Computed values

crystal & space group & method & volume [Å³/atom] \\
\hline
La2Zn6PbSi3 & P-6m2 & PET-OMat-S (machine-learned potential) & 20.1 \\